r2SCAN gives the (11-20) surface of TbMgPd (space group P-62m) a specific surface energy of 1.1 J/m².
r2SCAN predicts that the (01-11) surface plane of MgHgAl (space group P-3m1, no. 164) (remark: perhaps lowered by a distortion) has a specific surface energy of 0.4 J/m².